Calculated properties

1. cubic AgCs3Br4 (space group Pm-3m): r²SCAN (remark: doubtful: the cell and its end members may not have kept one structure) mixing enthalpy with respect to Fm-3m AgBr and Fm-3m CsBr 174.6 meV per atom